When the elementary step SiCl₃F* + * → SiCl₃* + F* on NiSi₂(111) with Si termination is calculated with r2SCAN+rVV10//rev-vdW-DF2 (remark: not checked against measurements), the reaction energy (each species adsorbed separately) is -0.90 eV.
We ran r2SCAN meta-GGA on an O atom (bonded to 2 In and 2 Ga; 3.50 Å from the defect) at an O vacancy holding one H (charge +1; as H on metal; the missing O was bonded to 3 In and 1 Ga; nearest metals Ga at 1.8 Å, In at 2.3 Å, In at 2.4 Å, Ga at 3.2 Å and In at 3.3 Å) in In-Ga-O in the amorphous phase (In:Ga at. ratio 1:1) (remark: such values missed their lab check; a learned potential made the glass) and found that its quadrupole coupling C_Q of ¹⁷O is 3.97 MHz and its field-gradient asymmetry η is 0.22.
When the unimolecular decomposition of the isolated, weakly bound SiF₃(NH₃)⁻ complex to SiF₃⁻ and NH₃ is calculated with ωB97M-V//ωB97X-D3(BJ) (remark: not checked against measurements), the dissociation energy at 0 K is 0.28 eV.
We ran r2SCAN meta-GGA on the 10 O atoms (those within 4 Å of the defect) at an O vacancy (charge 0; the missing O was bonded to 2 In and 1 Ga; nearest metals Ga at 1.4 Å, In at 1.7 Å, In at 2.3 Å, Ga at 3.3 Å and Zn at 3.8 Å) in low-density amorphous InGaZnO₄ (4.75 g/cm³) (remark: not checked against measurements; a learned potential made the glass) and found that its mean initial-state O 1s binding-energy shift (relative to the same atoms without the defect) is 0.09 eV.
We ran B2GP-PLYP-D3(BJ)//ωB97X-D3(BJ) on the gas-phase dissociative ionization e⁻ + Si(iPr)Cl3 → Si(iPr)Cl2 + Cl⁺ + 2 e⁻ (remark: not checked against measurements) and found that its thermochemical threshold energy at 0 K is 17.62 eV.
When a gain peak (mostly the antisymmetric C-H stretch of CH3 bonded to Si) in the infrared difference spectrum (after less before, reacting groups only, field normal to the surface, 20 cm-1 line width) of the step O-H* + SiMe2(NMe2)2 → O-SiMe2(NMe2)* + HNMe2 on hydroxyl-terminated monoclinic HfO₂(-111) with 2.3 terminal and 2.3 bridged OH per nm² (cell area 1.3 nm²) is calculated with r2SCAN+rVV10 (remark: such values missed their lab check in r2SCAN+rVV10; the product may have lower forms), the harmonic wavenumber is 3086 cm-1.
We ran r2SCAN + defect scattering theory on Al vacancy in Al3Y (P63/mmc) (remark: not checked against measurements) and found that its residual resistivity in the dilute limit (averaged over directions) is 38.2 μΩ cm per at.%, its residual resistivity in the dilute limit (along a) is 49.9 μΩ cm per at.% and its residual resistivity in the dilute limit (along c) is 14.7 μΩ cm per at.%.
We ran ωB97X-D3(BJ) on gaseous Mn(OH) (name: hydroxomanganese) and found that its zero-point energy is 0.303 eV.
We ran r2SCAN+rVV10 on lone vanadium atom on a free-standing one-layer InSe membrane with one missing Se atom in the top face (adsorption geometry, approach from the underside) and found that its Bader charge of V is 1.02 e, its Hirshfeld moment of V is 2.73 μB, its net spin moment is 3 μB, its shortest V-Se distance is 2.44 Å and its shortest V-In distance is 2.67 Å.
We ran r2SCAN meta-GGA on hydrogen interstitial defect in amorphous In-Ga-Zn oxide of metal composition In:Ga:Zn = 3:1:2 (charge state q = -1, hydroxyl with r(O–In) = 2.14, 2.19 Å and r(H···O) = 2.93 Å to the next O) (remark: a learned potential made the glass; this method's wavenumbers just missed their lab check) and found that its harmonic O-H stretch wavenumber is 3364 cm-1, its O-H bond length is 0.979 Å and its Bader charge of H is 0.49 e.
We ran r2SCAN ΔSCF on r2SCAN+rVV10 geometries on a C atom (bonded to H and 2 C, and to Ir of the surface; C-C 1.43 to 1.48 Å, C-surface Ir 2.28 Å) of intact adsorbed CpH on bare Ir(111) (coverage 0.98 per nm²) (remark: its lab check passed, but had no case like this) and found that its core-level C 1s binding energy (from the Fermi level, calibrated to one measured line) is 284.14 eV.
When the gas-phase reaction ScCp3 + NH3 → ScCp2(NH2) + CpH is calculated with PBE0-D3(BJ), the magnitude of the transition state's imaginary frequency is 886 cm-1, the N-H distance in the transition state (breaking bond) is 1.523 Å, the Sc-C distance in the transition state (breaking bond) is 3.704 Å, the C-H distance in the transition state (forming bond) is 1.281 Å and the Sc-N distance in the transition state (forming bond) is 2.111 Å.